Simulation summary

According to rev-vdW-DF2, the decomposition CH$_3$CHCH* → CH$_3$CCH* + H* over Al-terminated γ-TiAl(110) (remark: the saddle is mainly another motion than the bond's breaking) has a TS C···H distance (bond cleavage) of 1.19 Å, a magnitude of the TS imaginary frequency with the slab atoms held fixed of 65 cm-1, a net Bader charge of the adsorbate at the transition state of -2.00 e and a zero-point vibrational energy correction to the forward reaction barrier of -0.07 eV.
At the PBEsol on rescaled r2SCAN geometries level, N trapped at a vacancy of Sc in Al$_3$Sc (Pm$\bar{3}$m) (N adjacent to 4 Al and 1 Sc, including the cost of creating the vacancy, NH$_3$ as N source with H$_2$ as by-product, elemental reservoir for the removed Sc) (remark: not checked against measurements) shows a solution energy E$_{sol}$ excluding zero-point energy of 2.79 eV and a ΔE$_{sol}$ (with r2SCAN ZPE correction) of 2.37 eV.
According to r2SCAN on r2SCAN+rVV10 geometries, one H2 molecule in non-crystalline ZrO$_2$ (remark: not checked against measurements; a learned potential made the glass; for the intact gas, which may also react with the glass) has a binding energy at the deepest site in the host (free gas as zero, negative if bound, median across 5 cells) of 0.22 eV.
At the optB86b-vdW level, a bilayer of WSSe (S-W-Se from the bottom) on MoSSe (S-Mo-Se from the bottom) midway between AbA BaB and AbA CbC stacking (registry given bottom first, anions in caps, strained to a shared lattice constant a) (remark: not checked against measurements; sensitive to the choice of valence shells) shows a ΔE relative to AbA BaB stacking of 22.16 meV per unit cell and a spacing of the atomic planes bounding the van der Waals gap of 3.267 Å.
According to ωB97M-V//r2SCAN+rVV10, BCl$_3$ on F-terminated wurtzite ZnO(10$\bar{1}$0), 11.9 F per nm² (molecular adsorbate, areal density 0.75 nm⁻²) (remark: not checked against measurements; the surface is metastable, as it has a lower form; at best metastable, as a reacted form is lower in r2SCAN+rVV10; a bond of the surface opens) has a ΔE$_{ads}$ (negative means binding) of -1.05 eV.
According to r2SCAN+rVV10 with HSE06 band edges, the Al$_{\mathrm{i}}$ defect in In$_4$AsP$_3$ (P$\bar{4}$3m) (chemically ordered alloy) (remark: a lower state may be missing) has a (2+/+) double donor level above the valence band of 1.03 eV and a (2+/+) double donor level below the conduction band of 0.12 eV.
According to transition-state theory on r2SCAN+rVV10, tetrakis(ethylmethylamido)hafnium adsorbed on bare ruthenium(0001) (A = 1.01 nm², P = 10 Pa) (remark: crowded by its periodic images) has a log10 of the equilibrium site occupancy (fraction of sites) by the intact molecule at 250 °C, neglecting reactions of 0.0.
At the scalar-relativistic ωB97M-V level, a pair of neutral Cl and Sb atoms in vacuum (state: lowest found, energy reference: free atoms) (remark: not checked against measurements) shows an E$_{int}$ at R = 0.6 Å of 933.2 eV, an E$_{int}$ at R = 0.7 Å of 556.2 eV, an E$_{int}$ at R = 0.8 Å of 341.3 eV, an E$_{int}$ at R = 0.9 Å of 219.3 eV, an E$_{int}$ at R = 1 Å of 146.0 eV and an E$_{int}$ at R = 1.1 Å of 98.90 eV.
At the r2SCAN+rVV10 level, In_6 on monolayer h-BN (unreacted with the surface) (remark: this method missed its lab check) shows an energy of the heaped or upright form less the flat-lying form of -0.29 eV.
At the PBE0-D3(BJ)//ωB97X-D3(BJ) level, the reaction WSCl$_3$(g) + e⁻ → WSCl$_2$(g) + Cl⁻(g) (remark: not checked against measurements; a ground state's spin is unsure) shows a thermochemical reaction threshold ΔE(0 K) of 0.31 eV.
At the LAK + Boltzmann transport with a constant mean free path level, Hf$_3$Cu$_4$Si$_4$ (Immm) (r²SCAN geometry, a < b < c setting) (remark: the same calculation in r2SCAN missed its lab check) shows an ordinary R$_H$ at 295 K (H ∥ a, low-field limit, negative if electron-like) of -0.995 ×10⁻¹⁰ m³/C, a low-field ordinary Hall constant at 295 K for a field applied along the b direction (positive if hole-like) of 2.79 ×10⁻¹⁰ m³/C, an initial slope dρ_H/dB of the ordinary Hall resistivity at 295 K for B ∥ c (negative if electron-like) of 5.49 ×10⁻¹⁰ m³/C and an ordinary ⟨R$_H$⟩ (295 K, B → 0, orientation average) of 2.43 ×10⁻¹⁰ m³/C.
At the HISS level, O vacancy in the vicinity of the a-InGa$_3$Zn$_2$O$_8$/a-Al$_2$O$_3$ interface (2.8 Å deep in the a-InGa$_3$Zn$_2$O$_8$ layer measured from interface 2, bonded to 3 Ga and 1 Zn) (remark: one site in one model; shallow levels aren't counted; a lower structure may be missing) shows a Fermi-level-independent charge state in the band gap of amorphous InGa$_3$Zn$_2$O$_8$ of 2 e.
According to rev-vdW-DF2//r2SCAN+rVV10, HCl on the fully Si–H terminated 4H-SiC(0001) surface (molecular adsorbate, areal density 1.02 nm⁻²) (remark: not checked against measurements) has a ΔE$_{ads}$ (negative means binding) of -0.12 eV.
At the r²SCAN level, Cl_O in amorphous In-Ga-Zn-O (In:Ga:Zn = 1:4:1) (site bonds in the undoped host: Ga–O 1.91 Å, Zn–O 1.92 Å, In–O 2.44 Å, E$_F$ = E$_{VBM}$ + E$_g$, atomic references ½Cl$_2$ and ½O$_2$) (remark: a learned potential made the glass; not checked against measurements; one site in one model; includes a lasting rearrangement of the glass) shows a formation energy in charge state -1 of 3.51 eV.
At the r2SCAN+rVV10 level, the reaction [C4H9O3P]H* + HfCl4 → [C4H9O3P]HfCl3* + HCl at a full inhibitor layer of butylphosphonic acid (bound by BuPO3H2 + OH* → PC4H10O3* + H2O; 5.6 per nm²), less one molecule per cell, on Cu$_2$O(100) with 5.6×10¹⁴ cm⁻² bridging OH (copper native oxide model) (supercell area of 1.43 nm²) (remark: not checked against measurements; from a constrained structure, not a true saddle; the reference layer relaxed to a lower form) shows a transition-state energy relative to the separated reactants of 0.92 eV and an activation barrier from the adsorbed state of 1.42 eV.
According to r2SCAN+rVV10, NF$_3$ on a clean silicon (100) surface, p(2×2) reconstruction with asymmetric (buckled) dimers (coverage 0.85 per nm², reacted: split into N (on Si) and 3 × F (on Si), 3 F-N bonds opened) (remark: this method missed its lab check; other products may be lower) has a ΔE$_{ads}$, reactive, from the gas phase (exothermic < 0) of -13.41 eV.
According to DD-PBE0 on HSE06 geometries, the Ta$_{\mathrm{i}}$ defect in beta-Si$_3$N$_4$ (charge +2, spin 3/2, about S6 symmetry, nucleus: Si with 4 N at 1.72 to 1.79 Å, 3.47 Å from the atom with the most spin, mean of 6 alike) (remark: the isotropic part lacks core polarization) has a ²⁹Si a$_{iso}$ of -8.12 MHz and a ²⁹Si anisotropic hyperfine parameter b (with A∥ = a + 2b) of -0.48 MHz.
At the detailed balance with unit sticking on r2SCAN+rVV10//rev-vdW-DF2 level, cyclo[CH(SiCl3)CHCHCHCH] adsorbed on Co/Si-terminated CoSi2(110) (remark: the same calculation in rev-vdW-DF2 missed its lab check on binding energies) shows a base-10 logarithm of the desorption rate constant in s⁻¹ at 200 °C of 0.9, a base-10 logarithm of the desorption rate constant in s⁻¹ at 300 °C of 4.2 and a base-10 logarithm of the desorption rate constant in s⁻¹ at 400 °C of 6.4.
At the r2SCAN with semicore states level, an O atom (bonded to 2 In and 2 Zn at 2.05 to 2.16 Å) in amorphous InGaZnO4 (cooled at 270 K/ps) (defect-free, quenched sample 4) (remark: such values missed their lab check; a learned potential made the glass) shows a ¹⁷O quadrupolar coupling constant C_Q of 3.30 MHz.
According to RPBE, N$_{\mathrm{i}}$ diffusion in Al (path: the lowest for long-range travel) has a diffusion energy barrier of 0.91 eV.
According to r2SCAN+rVV10, in-plane C_S + V_S pair in a suspended 2H-WS$_2$ monolayer (remark: such values missed their lab check) has a (+/0) donor level above the valence band of -0.28 eV, a (+/0) donor level below the conduction band of 2.25 eV, a position of the +1/0 defect transition level relative to E$_{vac}$ of -6.23 eV, a (0/−) acceptor level above the valence band of 1.12 eV, a (0/−) acceptor level below the conduction band of 0.86 eV and a position of the 0/-1 defect transition level relative to E$_{vac}$ of -4.84 eV.
At the PBEsol ΔSCF on r2SCAN+rVV10 geometries level, a C atom (bonded to 3 H and O; one of 4 alike) of intact adsorbed Hf(OMe)4 on SiO$_2$ (amorphous, dried, strained and exposed Si, free OH: 1.4/nm²) (at a coverage of 0.69/nm²) (remark: not checked against measurements; one small patch, and a learned potential made the glass; the surface is metastable, as it has a lower form; at best metastable, as a reacted form is lower) shows a C 1s core-electron binding energy shift (ΔCEBE) from C bonded to 3 H and O in an isolated Hf(OMe)4 molecule of 0.76 eV.
According to ωB97M-V//ωB97X-D3(BJ), the reaction PO$_2$F(g) + e⁻ → POF(g) + O⁻(g) (remark: not checked against measurements) has a thermochemical reaction threshold ΔE(0 K) of 3.11 eV.
According to transition-state theory on rev-vdW-DF2 with r2SCAN+rVV10's prefactor, an individual Rh atom on an uncovered InP(110) substrate (remark: the same calculation in r2SCAN+rVV10 missed its lab check on barriers; it lies within the top layers, so is no ordinary adatom) has a surface-diffusion hop rate per path, second-lowest-barrier direction, 25 °C of 2.3e-13 s⁻¹, a surface-diffusion hop rate per path, second-lowest-barrier direction, 100 °C of 2.4e-08 s⁻¹, a surface-diffusion hop rate per path, second-lowest-barrier direction, 250 °C of 0.012 s⁻¹ and a surface-diffusion hop rate per path, second-lowest-barrier direction, 400 °C of 18 s⁻¹.
According to transition-state theory on rev-vdW-DF2//r2SCAN+rVV10, the reaction Ru(C6H6)(chd) → C12H13Ru* + H* (by C-H scission; Ru(C6H6)(chd) = (benzene)(1,3-cyclohexadiene)ruthenium) on bare tungsten(110) (A = 1.13 nm², P = 10 Pa) (remark: this method missed its lab check on sticking probabilities; crowded by its periodic images; the adsorbed molecule has a nearly broken bond) has an activation energy of the reaction from the adsorbed state, from the local Arrhenius slope at 250 °C of 0.99 eV and a log10 of the surface reaction rate constant relative to the adsorbed state, k in s⁻¹, T = 250 °C of 3.5.
At the PBE0-D3(BJ) level, the gas-phase reaction InCl3(NHMe2) → InCl3 + HNMe2 (remark: this method missed its lab check) shows a BDE at 298 K of 141.4 kJ mol⁻¹ and an entropy of reaction at 298 K and 1 bar of 159 J/(mol K).
According to GGA-PBEsol, Cl substituting for Si at the (211) twin boundary in C11b MoSi2 (one solute atom per 0.85 nm²) (remark: not checked against measurements) has a Rice-Wang embrittlement energy per solute atom, signed negative for embrittlers and positive for cohesion enhancers, solute at its lowest-energy site on either fracture surface of -3.28 eV.
According to r2SCAN+rVV10, perovskite SrTiO$_3$ with 1 Mg substituting for Ti and 1 O vacancy per 8 formula units (stress-free P1 structure, lowest-energy arrangement identified) (remark: not checked against measurements; its symmetry isn't settled) has an O contribution to the valence band maximum of 0.97 and a relative contribution of Ti orbitals to the CB edge of 0.96.
According to r²SCAN, diffusion of Cu atoms along a Σ9 (114)/[1$\bar{1}$0] symmetric tilt grain boundary in FCC Cu (remark: this method missed its lab check) has an E$_f$(V_Cu) of 0.88 eV and a formation energy of the Cu self-interstitial atom (SIA) of 1.74 eV.
According to ωB97M-V//ωB97X-D3(BJ), gaseous Pt(cyclo[C(CH2)CHCHCHCH])(CH3)3 has a GS spin multiplicity of 2.
According to r2SCAN+rVV10, the reaction Si-H + HCl → Si-Cl + H2 of one molecule with one Si-H bond in hydrogenated amorphous silicon carbonitride (a-SiCN:H, 39 at.% H, Si$_{36}$N$_{22}$C$_{28}$H$_{54}$ cell) (at one 1.49 Å bond picked as typical, with the attacked Si bonded to 2 H and 2 C, and the leaving H to 1 Si, at the transition state) (remark: the glass is a bond-switching model) has a QTAIM charge of the attacked Si center of 2.70 e, a Bader charge on the leaving H atom of -0.21 e, a q$_{Bader}$(Cl of the molecule) of -0.70 e and a Bader charge on the transferred H atom of 0.11 e.
According to r2SCAN on r2SCAN+rVV10 geometries, substitutionally doped 2H-MoSe$_2$ (P63/mmc, Cl on Se, site fraction 6.25%, N_Cl = 2.0×10²¹ cm⁻³) (layered bulk, ordered array of neutral dopants, undoped r2SCAN+rVV10 cell) (remark: the same calculation in HSE06 missed its lab check) has a relative SOC correction to m$_{opt}$ for the undoped host with rigid bands at the same electron concentration n of 2 %.